Computed values

r²SCAN with HSE06 band edges run on BiMg2O2(PO4) in Pnma, point defect Li_Mg, 4c site (0.41, 0.25, 0.8), most favorable growth conditions for this defect (remark: further charges may be stable) finished: charge-state 0 formation energy (E_F at the VB maximum) = 1.55 eV, charge-state -1 formation energy (E_F at the VB maximum) = 2.90 eV
DFT (r2SCAN) run on Ti8Al(110) slab in I4/mmm, terminated by 3 Ti over Ti2Al finished: work function = 4.07 eV
hybrid DFT (HSE06) run on GaAlSb2(100) slab in P-4m2, terminated by AlSb over GaSb, from the bulk band edges finished: ionization potential (IP) = 4.99 eV
hybrid DFT (HSE06) run on YSc5N6 in C2/m, point defect Mg_Sc, 4g site at (0, 0.33, 0) finished: (-/0) CTL above the VBM = 0.00 eV, (-/0) CTL below the CBM = 0.95 eV
hybrid DFT (HSE06) run on In3AlN4 in Cm, point defect O_N, Wyck. 2a, frac. coords. 0.43 0 0.1 finished: (0/+) CTL above the VBM = 1.40 eV, (0/+) CTL below the CBM = 0.01 eV
DFT (r2SCAN) run on YCdInS4 in Imma, neutral point defect V_S, 8h site at (0, 0.02, 0.25), S-rich conditions finished: unrelaxed E_form = 3.64 eV, change in total magnetic moment = 0.0 Bohr magnetons
hybrid DFT (HSE06) run on α-Ge, nearest-neighbor V_Ge–As_Ge pair (remark: another spin is within 0.1 eV) finished: net spin magnetic moment m_s at defect charge -1 = 0 Bohr magnetons
r²SCAN+rVV10 run on RbNbOBr2Cl2 in C2 finished: E_exf per unit area = 11.8 meV Å⁻², E_exfoliation = 51 meV per atom, exfoliation energy E_exf referenced to a more stable stacking sequence = 13.3 meV Å⁻², monolayer ionization potential = 7.63 eV, E_vac − E_CBM (monolayer) = 5.27 eV
DFT (r2SCAN) run on Rb2PdH4(201) slab in P42/mnm, terminated by H over a half-occupied layer of Rb, H and Pd finished: surface formation energy = 0.19 J m-2
RPA+ on r²SCAN's orbitals run on Y2O3, Co migration by the interstitial mechanism, bixbyite, charge +1, unpaired electrons: 2 (remark: this method missed its lab check) finished: three-dimensional diffusion barrier = 1.09 eV
DFT (r2SCAN) run on LaFe4P12 in Im-3, neutral Fe vacancy, Fe-rich finished: unrelaxed E_form = 3.51 eV, change in total magnetic moment = 0.0 Bohr magnetons
r²SCAN+rVV10 run on HgO(10-10) slab in P3221, terminated by O over Hg finished: O surface-atom displacement along the outward normal, referenced to the slab center = -0.08 angstrom
r²SCAN with HSE06 band edges run on AgBi3O2(PO4)2 in P1, point defect Ag_i finished: number of singly occupied orbitals in the +1 charge state = 0.00, number of singly occupied orbitals in the 0 charge state = 1, number of singly occupied orbitals in the -1 charge state = 0.00
DFT (r2SCAN) run on La5Ir2 in C2/c, isolated Sn impurity (remark: it replaces Ir) finished: enthalpy of solution at saturation = 0.78 eV, volume change = 15.8 Å³ per solute atom
DFT (r2SCAN) run on Dy2O2(SO4) in C2/c, (001) surface, terminated by Dy over O finished: Dy surface-atom displacement along the outward normal, referenced to the slab center = -0.30 angstrom
hybrid DFT (HSE06) run on GaAl3N4 in Pmn21, point defect Si_Ga finished: (0/+) CTL above the VBM = 4.91 eV, (0/+) CTL below the CBM = 0.06 eV